NaAsNCl [R3m]; r2SCAN; average volume per atom 16.0 A^3/atom